Calculated properties

r²SCAN predicts that a (101) slab of Mn3B2 in P4/mbm (7.7 Å film) has a density of states within about 0.2 eV of the Fermi energy of 0.637 states/eV per atom, a spin polarization near EF of 14.42 % and a maximum local spin moment of 3.532 μB.
HSE06 gives Bi_Si in SrSi2-type BaSi2 (1 in 32) a substitution energy of 0.5 eV.
HSE06 predicts that a (001) slab of GaP in P42/mnm (5.8 Å film) has an E_vac − E_VBM of 5.7 eV. Experimentally, GaP (F-43m) has an ionisation energy of 6.01 eV.
HSE06 predicts that V_Zn (q = 0) in Zn3Zr in Pm-3m (32-atom cell) has a density of states within about 0.4 eV of the Fermi energy of 0.472 states/eV per atom.
HISS+SOC predicts that a (110) slab of Rb4CsBr5 in I4/mmm (13.9 Å film) has a calculated Eg of 5.6 eV.
PBEsol gives Co_Al (15-fold site) in Al2Fe3Si3 in P-1 (1 in 8) a net spin magnetization integrated over the cell of 2.008 μB and a maximum local spin moment of 1.171 μB.
HSE06 gives Pt_Zn in ZnSiO3 ilmenite (7.14% Pt) a lattice parameter a of 4.748 Å, a unit-cell parameter c of 13.95 Å, a doped-site bond distance d_avg, averaged over the 3 nearest neighbours of 2.143 Å and a per-atom volume change ΔV/V0 of 1.182 %.
PET-OMat-S (machine-learned potential) predicts that CoRh4 in C2/m has a mean atomic volume of 14 Å3/atom.
TASK predicts that Cs_i (q = 0) in CsC2O2 in C2/m (40-atom cell) has a net spin magnetization integrated over the cell of 1 μB and a maximum local spin moment of 0.091 μB.
r²SCAN gives V_Mg (q = 0) (12-fold site) in Zn4LaMg8 in I4/mmm (52-atom cell) a density of states within about 0.4 eV of the Fermi energy of 0.383 states/eV per atom.
r2SCAN-L predicts that Nb2TiSi2 in P4/mbm has a density of states within about 0.4 eV of the Fermi energy of 0.368 states/eV per atom.
HSE06 gives a (100) slab of NbTaTi2N4 in I4/mmm (10.8 Å film) (remark: doubtful: it includes the strain energy of another functional's geometry) a surface formation energy of 1.3 J/m2.
rigid-ion Morse (force field) gives a (100) slab of Ti2CaSrO6 in I-42m (8.1 Å film) a surface formation energy of 1.6 J/m2.
vdW-DF2 predicts that NaLiAu2Br4 in P2/m (remark: doubtful: it includes the strain energy of another functional's geometry) has a mixing energy relative to LiAuBr2 and NaAuBr2 in the R-3m structure of 3.129 meV atom⁻¹.
PBEsol predicts that Mn_Cr in Al2CuCr in P4/mmm (1 in 8) has a substitution energy of -0.4 eV.
LDA gives a neutral N vacancy (next to 3 Ga and 1 In) in InGa3ScAlN6 in R3 (24-atom cell, from the pure elements) (remark: doubtful: it includes the strain energy of another functional's geometry) a formation energy E_f of 3.3 eV.